DFT results

monoclinic ScBiO4 (space group P2/c, no. 13) / PBEsol (remark: doubtful) / static ε_r: 19.8
cubic barium fluosilicate (space group Fm-3m, no. 225) / r2SCAN / static ε_r: 4.4
Be3Zn2SeTe4 (space group R3m) / PBEsol (remark: doubtful) / static ε_r: 9.6
hexagonal YAuO2 (space group P63/mmc, no. 194) / PBEsol / static ε_r: 11.9
tetragonal CsKPdH2 (space group I4mm, no. 107) / r2SCAN / static ε_r: 10.1
rhombohedral Ca4TeSe3 (space group R-3m, no. 166) / PBEsol / static ε_r: 12.3
Rb2TeBr4I2 (space group C2/m) / r2SCAN / static ε_r: 8.1
hexagonal lanthanum yttriate (space group P-6m2, no. 187) / r2SCAN / static ε_r: 13.9; vs experiment: LaYO3 (Pnma): static permittivity 29 (film, La2O3 and Y2O3 combined 1:1)
RbBiO2 (space group C2/c) / r2SCAN+D3(BJ) / static ε_r: 11.4
monoclinic BaCa4O5 (space group C2/m, no. 12) / PBEsol / static ε_r: 27.5
BeCd4S5 (space group I-4), at 2 GPa / PBEsol / static ε_r: 9.3
orthorhombic K2Na2MgZn3P4 (space group Fmm2, no. 42) / PBEsol (remark: doubtful) / static ε_r: 15.8